Calculated properties

We ran r2SCAN+SOC on the rhombohedral BaIrIn2(11-20) surface (R3m, No. 160) (9.3 Å film) and found that its WF is 3.24 eV.

When N_S in a sheet of tantalum disulfide (4.17% N) is calculated with r2SCAN+SOC, the WF is 5.30 eV.

When the monoclinic Ag4Al3(010) surface (Cm, No. 8) (5.9 Å film) is calculated with HISS, the WF is 4.11 eV.

When a (110)-cut slab of MoMn2Al (about 8 Å thick, with In for the outermost Al) is calculated with r²SCAN (remark: doubtful), the WF is 4.50 eV.

When the tetragonal IrRh2Al3(101) surface (P4/mmm, No. 123) (11.3 Å film) is calculated with HSE12, the WF is 3.89 eV.

When a (10-10)-cut slab of Ti6SnSb2 (about 12 Å thick (on the ordered crystal's own axes)) is calculated with SG4, the WF is 3.82 eV.

We ran mBEEF on a (001)-cut slab of TaRh (about 11 Å thick ({0001} on the underlying hexagonal axes)) and found that its WF is 4.49 eV.

We ran HSEsol+SOC on a (100)-cut slab of SrAg5In (about 7 Å thick) and found that its WF is 4.00 eV.

We ran rev-vdW-DF2 on the (010) surface of Zr2ZnSi (Amm2) (5.7 Å film) and found that its WF is 4.07 eV.

We ran HSE06 on the tetragonal PtCuGa4(101) surface (P4/mmm, No. 123) (13.5 Å film) and found that its WF is 4.26 eV.

When the rhombohedral Ni2Sn3(0001) surface (R-3c, No. 167) (10.9 Å film) is calculated with LDA, the WF is 4.25 eV.

We ran HISS on the tetragonal HoAu2(001) surface (I4/mmm, No. 139) (4.5 Å film) and found that its WF is 4.37 eV.

We ran MVS on the tetragonal SrMg2PtGa(100) surface (I4mm, No. 107) (6.6 Å film) and found that its WF is 3.30 eV.

When the tetragonal TaNi7As2(100) surface (I4/mmm, No. 139) (7.3 Å film) is calculated with PBEsol, the WF is 4.65 eV.

When the hexagonal KSrBi(10-10) surface (P63/mmc, No. 194) (15.3 Å film) is calculated with WC, the WF is 3.02 eV.

We ran r²SCAN on the hexagonal IrRhZn4Si2(11-20) surface (P-6m2, No. 187) (8.1 Å film) (remark: doubtful: the cells may differ in a second way, such as a distortion that only some of them made, so their differences needn't come from the stated change) and found that its WF is 4.88 eV.

When the (001) surface of CaPdIn2 (Cmcm) (7.7 Å film) is calculated with r2SCAN+SOC, the WF is 3.92 eV.

When the tetragonal U2N2Te(101) surface (I4/mmm, No. 139) (7.3 Å film) is calculated with PBEsol+SOC, the WF is 2.30 eV.

We ran r²SCAN on the tetragonal FePt4Ni4(110) surface (I4/mmm, No. 139) (11.1 Å film) and found that its WF is 5.19 eV.

When the (10-10) surface of TiNi2Si6 (P-3m1) (6.4 Å film) is calculated with r²SCAN, the WF is 4.90 eV.

When the (101) surface of Hf5AlPb2 (I4/mcm) (7.4 Å film) is calculated with HSE03, the WF is 3.64 eV.

We ran HSE06 on the trigonal Hf6In2N(0001) surface (P-3m1, No. 164) (10.2 Å film) and found that its WF is 4.31 eV.

We ran r2SCAN+rVV10 on the orthorhombic CuZn2Al(100) surface (Pmmn, No. 59) (4.3 Å film) (remark: doubtful) and found that its WF is 4.59 eV.

When the (100) surface of SrCo2GeN (Cmcm) (3.9 Å film) is calculated with PBEsol, the WF is 3.30 eV.

When the hexagonal MgAu2Ga(10-10) surface (P63/mmc, No. 194) (7.6 Å film) is calculated with HSE06, the WF is 4.37 eV.

We ran EV93 on the tetragonal BaCu2P2(100) surface (P4/nmm, No. 129) (4.2 Å film) and found that its WF is 2.74 eV.

We ran r2SCAN+rVV10 on the orthorhombic VCoNi2Si5(100) surface (Imm2, No. 44) (5.7 Å film) and found that its WF is 4.89 eV.

We ran HSE06 on the (010) surface of Sr2MgPt2Sn3 (Cm) (6.6 Å film) and found that its WF is 3.66 eV.

We ran r2SCAN+rVV10 on the tetragonal PtGaSi(100) surface (P4/nmm, No. 129) (10.2 Å film) and found that its WF is 4.87 eV.

We ran HSE06 on the (11-20) surface of Ti2Si (P63/mmc) (8.8 Å film) (remark: doubtful) and found that its WF is 4.30 eV.

We ran HSE06 on the trigonal ScAu2Zn2Ga(11-20) surface (P-3m1, No. 164) (8.9 Å film) and found that its WF is 4.22 eV.

We ran HSE06 on the rhombohedral Cu6Zn(10-11) surface (R-3, No. 148) (12.7 Å film) and found that its WF is 4.16 eV.